Simulation summary

## amorphous oxide of Ga and Zn in the atomic ratio 1:5, O atom (bonded to 2 Ga and 1 Zn; 2.51 Å from the defect) at an O vacancy holding one H (charge -1; as H on metal; the missing O was bonded to 1 Ga and 3 Zn; nearest metals Ga at 1.6 Å, Zn at 1.8 Å, Zn at 2.1 Å, Zn at 2.7 Å and Ga at 3.2 Å)
DFT (r2SCAN) results
remark: such values missed their lab check; a learned potential made the glass; metals trap two of the electrons, and in HSE06 such forms are almost never as stable as charge +1
¹⁷O C_Q: 5.01 MHz
η (EFG): 0.86

## bare Mo(110), ordered monolayer of the alcohol C10H5F17O (R-OH → RO* + ½ H2, R = 1H,1H,2H,2H-perfluorodecyl), 2.38 molecules per nm², 1 per cell
rev-vdW-DF2 results
remark: this kind of calculation missed its lab check
SAM thickness (uncoated surface's top atom to molecules' top atom, H atoms excluded): 10.4 angstrom

## non-crystalline ZnSnO$_{3}$, one Ne atom
transition-state theory on r2SCAN on r2SCAN+rVV10 geometries results
remark: not checked against measurements; a learned potential made the glass; uncertain by an order of magnitude or more; a real film may be far more permeable; in some cells the energy may include a settling of the glass, or the gas only turns or shifts at the saddle
decadic logarithm of the gas permeability coefficient in mol/(m s Pa), low-concentration limit, 25 °C, median of 3 model cells: -52.8
decadic logarithm of the gas permeability coefficient in mol/(m s Pa), low-concentration limit, 200 °C, median of 3 model cells: -38.4
decadic logarithm of the gas permeability coefficient in mol/(m s Pa), low-concentration limit, 400 °C, median of 3 model cells: -31.1

## bare (110) surface of RuO$_{2}$, ordered monolayer of the amine C6H7N (R-NH2 → RNH2*, R = phenyl), 2-molecule cell, 3.4 molecules/nm²
r2SCAN+rVV10 on rev-vdW-DF2 geometries results
remark: not checked against measurements; r2SCAN+rVV10's magnetism here may be an artefact
substrate work function before coating: 5.62 eV

## H diffusion along the coincidence interface of Ru(0001) with N-terminated WC-type TaN(0001), 16:13 coincidence cell, rotation angle 13.9°, TaN strained by 2.2% and 2.2%
DFT (PBEsol) results
remark: the same calculation in r2SCAN missed its lab check; an idealized interface
diffusion activation energy along [2$\bar{1}$$\bar{1}$0], including any defect formation: 0.74 eV
diffusion activation energy along [01$\bar{1}$0], including any defect formation: 0.74 eV
activation energy in the easiest direction minus the bulk value: 0.16 eV
activation energy of the triple product sδD_gb minus that of bulk diffusion (easiest direction): 0.17 eV

## charge-compensated Ga-doped tetragonal ZrO$_{2}$ (P42/nmc) with Ga on 12.5% of cation sites and vacancies on 3.12% of O sites, in-plane lattice fixed to the polar phase's (111) plane at 0% biaxial strain, most stable orientation of this phase, one Zr$_{28}$Ga$_{4}$O$_{62}$ special quasirandom structure
HSE06 on r2SCAN+rVV10 geometries results
remark: not checked against measurements; the polar phase is strongly distorted; the tetragonal cell is distorted, and is tetragonal only on average
HOMO offset relative to the polar Pca2_1 film, with levels aligned at the anions: -0.03 eV
conduction-band offset relative to the polar Pca21 film (anion-aligned): -0.03 eV

## F_O in amorphous In-Ga-Zn-O (In:Ga:Zn = 10:1:1), O site, first coordination shell in the undefected structure: 3 In at 2.01, 2.12, 2.14 Å
HSE06 (relaxed in HSE06) results
remark: a learned potential made the glass; not checked against measurements; one site in one model
Fermi level, counted upwards from the conduction band minimum, at which the ion takes two electrons and parts into a neutral O vacancy and a distant ion (charge +1): 0.54 eV

## In-O bond-breaking step in wet etching of In$_{2}$O$_{3}$ (modeled by the InF$_{2}$(H$_{2}$O)-OIn(OH)$_{2}$(H$_{2}$O) cluster) by liquid water, hydrolysis in pure H₂O, 3 explicit waters in addition to the reactants
PBE0-D3(BJ)/SMD//B3LYP-D4 results
remark: this method missed its lab check; includes the metal's uptake of water; the metal may hold too few waters; forms with a further bridge, which can be much lower, were left out
G(reactant complex) − G(separated reactants) at 25 °C: -60.7 kJ mol⁻¹
relative Gibbs free energy of the In–O cleavage TS at 25 °C (separated reactants = 0): -23.3 kJ mol⁻¹
ΔG$_{PC}$ relative to isolated reactants (T = 25 °C): -32.1 kJ mol⁻¹

## hydroxylated α-Al$_{2}$O$_{3}$ (0001) facet with bridge-bonded OH at a surface concentration of 15.3/nm², C atom (in a molecule with no bond to the surface; bonded to 2 H, O and C) of intact adsorbed SiMe3(OEt), coverage 0.73 × 10¹⁴ cm⁻²
HSE06 ΔSCF on r2SCAN+rVV10 geometries results
remark: not checked against measurements
core-level C 1s binding-energy shift (relative to C bonded to 2 H, O and C in gaseous SiMe3(OEt)): -0.77 eV

## a single Au adatom on Ir(110)
r2SCAN+rVV10 results
remark: this method missed its lab check on barriers; the program warned about an electronic state; the slab's magnetism may be an artefact
adatom migration barrier for hopping in the most favorable direction: 0.509 eV
adatom migration barrier for hopping in the second most favorable direction: 0.972 eV
energy barrier for the exchange mechanism with a surface atom: 1.273 eV

## SiClN(C(CH$_{3}$)(NCH$_{3}$))(CH$_{3}$) on CoSi$_{2}$(110) with mixed Co–Si termination
rev-vdW-DF2 results
shortest N–Si bond length between adsorbate and surface: 1.75 angstrom
shortest C–Si bond length between adsorbate and surface: 2.02 angstrom
shortest Si–Co bond length between adsorbate and surface: 2.15 angstrom
shortest bond from adsorbate Si to surface Si: 2.54 angstrom
longest C–N bond in the adsorbed species: 1.48 angstrom
intramolecular C–C bond length of the adsorbed species: 1.54 angstrom

## TS2 of the aqueous Sn(OH)F$_{2}$-OSn(OH)$_{3}$ + F⁻ reaction (Sn–O cleavage, cluster model of SnO$_{2}$), 3 further explicit waters, etchant at 1 mol/L, a path on which the metal first binds the new group; at this point: Sn-O breaks
B3LYP-D4/C-PCM results
Sn–O distance to the leaving group: 3.300 angstrom
imaginary frequency magnitude: 43 cm-1

## Cp adsorbed on Si-terminated HfSi(210) (axes b < c < a)
rev-vdW-DF2 results
shortest C–Hf bond length between adsorbate and surface: 2.49 angstrom
longest C-C bond length in the adsorbate: 1.43 angstrom

## ZrO$_{2}$ in the tetragonal P42/nmc phase with 6.25% barium and 12.5% tantalum substitution on the cation sublattice, stress-free, Zr$_{26}$Ta$_{4}$Ba$_{2}$O$_{64}$ SQS supercell, one configuration
DFT (r2SCAN) results
remark: not checked against measurements; the tetragonal cell is distorted, and is tetragonal only on average
ε$_{∞}$ (mean): 5.09

## dissociation of adsorbed RuO into adsorbed Ru and adsorbed O on Al/Ru-terminated RuAl(110)
r2SCAN+rVV10//rev-vdW-DF2 results
remark: the same calculation in rev-vdW-DF2 missed its lab check; the slab's lower magnetic state isn't used
activation energy (E$_{a}$) relative to the adsorbed reactant state: 0.19 eV

## the gas-phase protolysis Ti(CH3)Cl3 + (CH3)3CNH2 → Ti((CH3)3CNH)Cl3 + CH4
ωB97M-V//ωB97X-D3(BJ) results
remark: this method missed its lab check on transition metals' reaction enthalpies
298 K reaction enthalpy: -116.3 kJ mol⁻¹
Gibbs free energy change for the reaction at 100 °C and 1 bar: -104.1 kJ mol⁻¹
Gibbs free energy change for the reaction at 200 °C and 1 bar: -99.8 kJ mol⁻¹
Gibbs free energy change for the reaction at 300 °C and 1 bar: -95.3 kJ mol⁻¹
Gibbs free energy change for the reaction at 400 °C and 1 bar: -90.5 kJ mol⁻¹